According to DFT-r2SCAN, monoclinic Hf4Si3Ge (#6) (in the Pt4Si3Ge lattice) has a calculated energy band gap of 0.00 eV. At the DFT-r2SCAN level, R-niobium pentoxide (+2% [010] uniaxial strain, lateral dimensions fixed) shows an ε_s of 28.0. Experiment gives unstrained Nb2O5 (amorphous) a static permittivity of 41.4 (ac value). According to DFT-PBEsol, tetragonal CaCu2SiS4 (#121) has a bulk modulus K of 69 GPa. At the DFT (LDA) level, triclinic Al3Ga5C2O8 (#1) shows a mean atomic volume of 12.9 Å³ per atom.